Within PBEsol on HSE06 geometries, palladium on the silicon site (PdSi) in 4H-silicon carbide (4H polytype, charge 0, spin 1, on the hexagonal site of Si, about Cs symmetry) (remark: the ground state is unsure) is found to have a total carbon spin population of 1.18 electrons, a total palladium spin population of 0.55 electrons and a total silicon spin population of 0.28 electrons.

Within TASK, N replacing O near the interface of an amorphous Al2O3 layer on amorphous In3GaZn2O8 (6.9 Å into the amorphous In3GaZn2O8 from interface 1, at a site bonded to 1 Ga + 1 In + 2 Zn) (remark: one site in one model; includes a wider rearrangement of the stack; not converged with the cell's size; the same calculation in HSE06 missed its lab check) is found to have an effective correlation energy U_eff at charge state +2 of -0.30 eV, an effective correlation energy U_eff at charge state +1 of -0.10 eV and an effective correlation energy U_eff at charge state 0 of -0.56 eV.

the gas-phase dissociation Pt(CO)2(NCMe) → Pt(CO)2 + MeCN (NCMe: acetonitrile) was studied in ωB97M-V//ωB97X-D3(BJ) (remark: not checked against measurements), where its BDE(0 K) equals 0.43 eV.

Within hybrid DFT (HSE06), a complex of tantalum on the hafnium site and nitrogen on the oxygen site (TaHf–NO) in baddeleyite-type hafnia (charge -1, spin 1/2, on the O site with 4 Hf at a mean 2.20 Å, about C1 symmetry, nucleus: Ta with 6 O at 2.05 to 2.24 Å and 1 N at 2.12 Å, part of the defect and with the most spin) (remark: transition-metal guests' couplings missed their lab check; much of the isotropic part may be the PAW potential's error; the PAW potential made test molecules' isotropic parts too large; the orbital term is left out, and may be large; the isotropic part lacks core polarization; in a test radical the isotropic part was over 25% off the all-electron value) is found to have an A(¹⁸¹Ta) principal component (smallest in magnitude) of -352 MHz, an A(¹⁸¹Ta) principal component (intermediate in magnitude) of -411 MHz and a principal ¹⁸¹Ta hyperfine coupling constant (largest in magnitude) of -582 MHz.

A C atom (in a molecule with no bond to the surface; bonded to H, 2 C and Zr; one of 5 alike) of intact adsorbed ZrCp(NMe2)3 on α-cristobalite SiO2(101) surface with 2.4 OSi(CH3)3 and 2.4 OH groups per nm² (coverage 0.61 per nm²) was studied in PBEsol ΔSCF on r2SCAN+rVV10 geometries (remark: its lab check passed, but had no case like this; one of several forms of this termination), where its EB(C 1s) (adsorbate-free surface E_vac = 0, calibrated to one experimental line) equals 289.14 eV.

Within PBE0-D3(BJ)/SMD//B3LYP-D4, the Ge(GeH3)3-H + ClO⁻ reaction (aqueous Ge–H oxidation, Ge cluster model) (3 further explicit waters, etchant at 1 mol/L, one-step oxidation) (remark: this method missed its lab check; the change with temperature is unreliable; B3LYP-D4 and ωB97M-V disagree, so the saddle may be misplaced; only the oxidant's O transfer was searched, and its Cl transfer may be much faster; ωB97M-V's barriers for Ge and SiGe are far above those from measured etch rates) is found to have a common logarithm of the transition-state theory (TST) rate per bond per second in 1 molar etchant at 80 °C of -0.9.

Within HSE06-D3(BJ)//r2SCAN+rVV10, the ligand transfer F* + TiCl4 → Cl* + TiFCl3, which hands Cl to a top Hf atom (originally bonded to 6 F) on non-crystalline HfF4 (1.39 nm² cell) (remark: r2SCAN+rVV10 missed its lab check on barriers; a higher saddle may lie on the way; a lower path may exist; a more strongly bound state lies off this path; one site of one small amorphous model) is found to have an overall barrier including desorption (largest rise from any state to a later one) of 0.83 eV.

Within optB86b-vdW on r2SCAN geometries, Ti solute in AlMo3 (Pm-3n) (rich limits set by the pure elements or spontaneous vacancies, ignoring other compounds) (remark: the same calculation in r2SCAN missed its lab check; this route is in doubt) is found to have an activation energy for Mo-vacancy-mediated diffusion at equilibrium under Mo-rich conditions, referenced to the most stable site of 6.48 eV and an equilibrium activation energy Q for diffusion via Mo vacancies in the Al-rich limit, measured from its lowest-energy site of 6.18 eV.